DFT results

TiPdO₄ [#109], Ta_Ti, chemical potentials set by the host's decomposition products by r2SCAN with HSE06 band edges (remark: further charges may be stable) → formation energy with Fermi level in mid gap -0.31 eV
IrCr₂V₈ [#12] by r2SCAN meta-GGA → quadrupole coupling size (Ir) 103 MHz, highest NQR line (Ir) 53.0 MHz